Simulation summary

According to r2SCAN+rVV10, the (001) surface plane of Sr₃Si₂As₄ (No. 15) has an E_vac − E_VBM of 4.35 eV.

At the r2SCAN+D4 level, the (100) surface plane of BiSbS₃ (No. 62) shows an E_vac − E_VBM of 5.81 eV.

According to r²SCAN, the (112) surface plane of CdZnSe₂ (No. 115) has an E_vac − E_VBM of 5.95 eV.

At the r²SCAN level, the (111) surface plane of CaTm₂Se₄ (No. 10) (remark: 4f levels left out) shows an E_vac − E_VBM of 5.54 eV.

According to r²SCAN, the (10-1) surface plane of CuMg₅O₆ (No. 12) has an E_vac − E_VBM of 4.33 eV.

At the r²SCAN level, the (010) surface of InAlN2 (Pmc21) shows an E_vac − E_VBM of 5.23 eV.

According to r²SCAN, the (001) surface plane of Ba₂SrIn₂O₆ (No. 139) has an E_vac − E_VBM of 4.14 eV.

At the r²SCAN level, the (100) surface plane of Bi₂SeS₂ (No. 62) shows an E_vac − E_VBM of 5.65 eV.

According to r2SCAN+rVV10, the (110) surface of zinc-blende AlP (F-43m) has an E_vac − E_VBM of 5.96 eV.

According to r²SCAN, the (021) surface plane of La₈Sc₇IrO₂₄ (No. 2) has an E_vac − E_VBM of 4.47 eV.

At the r2SCAN+rVV10 level, the (001) surface of PbY2Te4 (P2/m) shows an E_vac − E_VBM of 4.57 eV.

At the r²SCAN level, the (100) surface plane of RuTeSe (No. 198) shows an E_vac − E_VBM of 5.09 eV.

At the r2SCAN+U level, the (110) surface plane of Ni-diopside (CaNiSi₂O₆) shows an E_vac − E_VBM of 7.24 eV.

At the r²SCAN level, the (100) surface plane of AgInAl₄Se₈ (No. 5) shows an E_vac − E_VBM of 6.01 eV.

At the r²SCAN level, the (010) surface plane of SnGeO₄ (No. 65) shows an E_vac − E_VBM of 7.61 eV.

According to r2SCAN+rVV10, the (0001) surface plane of InGeTe (No. 166) has an E_vac − E_VBM of 5.35 eV.

According to r2SCAN+rVV10, the (0001) surface plane of ZrGeO₃ (No. 148) has an E_vac − E_VBM of 5.87 eV.

According to r2SCAN+U+rVV10, the (001) surface plane of Li₄Mo₃O₈ (No. 5) has an E_vac − E_VBM of 3.24 eV.

According to r2SCAN+rVV10, the (0001) surface plane of Ca₂Ga₂Se₂S₃ (No. 164) has an E_vac − E_VBM of 5.88 eV.

According to r2SCAN+rVV10, the (010) surface of CdAlSbSe (Pca21) has an E_vac − E_VBM of 5.14 eV.

At the r²SCAN level, the (11-2) surface plane of Lu₂ZrO₅ (No. 15) shows an E_vac − E_VBM of 6.48 eV.

At the r²SCAN level, the (001) surface of KV3O7 (Pmmn) shows an E_vac − E_VBM of 3.61 eV.

According to r2SCAN+U, the (100) surface plane of BiNiO(AsO₄) (No. 2) has an E_vac − E_VBM of 5.92 eV.

At the r2SCAN+rVV10 level, the (11-20) surface plane of Cs₆OCl₄ (No. 167) shows an E_vac − E_VBM of 3.26 eV.

According to r²SCAN, the (10-10) surface plane of Sn₅W₈O₂₂ (No. 176) has an E_vac − E_VBM of 5.69 eV.

At the r²SCAN level, the (001) surface plane of Ba₂VO₄ (No. 14) shows an E_vac − E_VBM of 1.05 eV.

According to r2SCAN+D4, the (010) surface of orpiment (As2S3) (P21/c) has an E_vac − E_VBM of 6.04 eV.

According to r²SCAN, the (100) surface plane of Pb₂TeO₅ (No. 15) has an E_vac − E_VBM of 5.94 eV.

At the r²SCAN level, the (010) surface plane of wurtzite-stannite CZGeS shows an E_vac − E_VBM of 5.06 eV.

At the r2SCAN+rVV10 level, the (001) surface of orthorhombic CaZrO3 (Pnma) shows an E_vac − E_VBM of 6.15 eV.

At the r²SCAN level, the (120) surface plane of Cd₅TeS₄ (No. 82) shows an E_vac − E_VBM of 6.01 eV.

At the r2SCAN+U+rVV10 level, the (010) surface of BaGd2NiO5 (Immm) shows an E_vac − E_VBM of 5.53 eV.